DFT results

Compound, Symmetry, Case, Theory, Remark, Result, experiment
In2Se5, C2/m, -, B3PW91, -, computed band-gap energy 1.9 eV, -
Ga3NiLa (100), I-4m2, 4.2 Å thick film, DFT-PBEsol, -, surface energy σ 1.2 J m⁻², -
Ti5MoC6, C2/m, -, PET-OMat-S (machine-learned potential), -, K0 265 GPa, -
Al7CuY2, P4mm, "neutral aluminum-site vacancy (V(Al)) (site 1 of 5), calculated in a cell of 30 atoms", DFT (LDA), -, density of electronic states g(E) within roughly 0.4 eV on either side of the Fermi level 0.347 states/eV per atom, -
Mg2SeI2, -, sheet, DFT-r2SCAN, -, CBM depth below vacuum 3.2 eV, -
Cu2Ni, P-3m1, -, PET-OMat-S (machine-learned potential), -, formation energy per atom 0.0 eV/atom, -
PdMnYSi2 (100), I-4m2, 4.0 Å thick film, optB88-vdW, -, work function φ 3.9 eV, -
Rb2TeO2F4 (101), I4/m, 5.1 Å thick film, DFT-r2SCAN, -, surface energy σ 0.1 J m⁻², -
ordered Sn0.5Si2.5N4, Pm, "boron-on-silicon substitution (B(Si)) (site 5 of 5), 1 in every 10 substituted", DFT-HSE06, -, computed largest gap near EF 2.720 eV; computed E_LUMO − E_HOMO 1.100 eV; net spin magnetic moment per cell 1 μB; highest spin moment of any atom 0.548 μB, -
1T-PtS2, P-3m1, "palladium-on-platinum substitution (Pd(Pt)), 16.7% Pd doping", HSE06+D3(BJ), doubtful: it relaxed to a cell whose proportions differ from the given one's by over 8%, computed largest gap near EF 0.341 eV; computed E_LUMO − E_HOMO 0.341 eV, undoped PtS2 (P-3m1): band gap = 0.95 eV
Zr2La2O7, Fd-3m, "selenium-on-oxygen substitution (Se(O)) (next to 4 La), 1 in every 28 substituted", DFT-PBEsol, -, computed largest gap near EF 3.780 eV; computed E_LUMO − E_HOMO 3.780 eV, -
pyrite-type LiO2 (001), -, 4.8 Å thick film, DFT-PBEsol, -, density of electronic states g(E) within roughly 0.2 eV on either side of the Fermi level 0.911 states/eV per atom, -
SrPtO3, Cmcm, "(110) surface, 9.2 Å film", DFT-r2SCAN, -, CBM depth below vacuum 4.3 eV, -
hexagonal TbH3O3 (0001), -, 8.8 Å thick film, DFT-PBEsol, -, highest spin moment of any atom 5.910 μB, -
GaRhMg2, P6_3/mmc, "silicon-on-gallium substitution (Si(Ga)), 1 in every 8 substituted", PET-MAD-S 1.6 (machine-learned potential), -, energy of substitution -0.1 eV, -
CrB, -, "(100) film, about 9 Å thick", DFT-PBEsol, -, computed band-gap energy 0.0 eV, -
Cu4Pt5Mo, P4/mmm, -, HSEsol, -, computed band-gap energy 0.0 eV, -
La3B4, Immm, "neutral boron-site vacancy (V(B)) (site 2 of 2), 35-atom supercell, B-rich conditions", DFT-r2SCAN, -, defect formation enthalpy ΔHf 3.0 eV, -
KNaMoO2F4, P4/nmm, "(100) surface, 12.0 Å film", BLYP, "doubtful: the cells may differ in a second way, such as a distortion that only some of them made, so their differences needn't come from the stated change", ionization energy 6.6 eV, -
AlInAsSb (11-20), P3m1, 10.8 Å thick film, DFT-r2SCAN, -, computed band-gap energy 1.2 eV, -
Ga2La5 (001), C2/c, 8.7 Å thick film, DFT-PBEsol, -, separation of the closest pair of atoms 2.922 Å, -
PtRh3Ca2, R-3m, "magnesium-on-calcium substitution (Mg(Ca)), 1 in every 8 substituted", HSE12s, -, density of electronic states g(E) within roughly 0.4 eV on either side of the Fermi level 0.490 states/eV per atom, -
SrCu2B2O6, I4/mcm, "neutral F interstitial, 44-atom cell", DFT-PBEsol, not the ground state, net spin magnetic moment per cell 7 μB; highest spin moment of any atom 0.638 μB, -
A15 V3Ge, -, "chromium-on-vanadium substitution (Cr(V)), 1 in every 24 substituted", DFT-PBEsol, -, density of electronic states g(E) within roughly 0.4 eV on either side of the Fermi level 1.240 states/eV per atom, -
D022 VPt3, I4/mmm, "Cu substituting for V, 1 in 8", DFT-PBEsol, "doubtful: the cells may be in different spin or electronic states, so their differences needn't come from the stated change", spin polarization near EF 2.36 %; net spin magnetic moment per cell 0.282 μB; highest spin moment of any atom 0.531 μB, -
Zr2HfS6, P-31m, "two-dimensional (2D) nanosheet, 3-layer", HLE17, -, ionization energy 8.1 eV, -
MgC2, P4_2/mnm, "gold-on-magnesium substitution (Au(Mg)), 1 in every 16 substituted", DFT-PBEsol, -, energy of substitution 3.4 eV, -
ZrNi2Te3, P21/m, -, DFT (LDA), -, density of electronic states g(E) within roughly 0.4 eV on either side of the Fermi level 0.811 states/eV per atom, -
NiFe2W (100), I-4m2, 5.4 Å thick film, DFT-PBEsol, -, net spin moment 0.8 Bohr magnetons per atom, -
W3V8Hf, P3m1, -, HISS, -, density of electronic states g(E) within roughly 0.4 eV on either side of the Fermi level 0.377 states/eV per atom, -
Al7AuLa2, P4mm, "gallium-on-aluminum substitution (Ga(Al)) (site 2 of 5), 1 in every 28 substituted", HSEsol, -, density of electronic states g(E) within roughly 0.4 eV on either side of the Fermi level 0.299 states/eV per atom, -
Zr5Ge4, P6_3/mcm, "molybdenum-on-zirconium substitution (Mo(Zr)) (8-fold site), 1 in every 20 substituted", DFT (LDA), doubtful: it includes the strain energy of another functional's geometry, energy of substitution 1.0 eV, -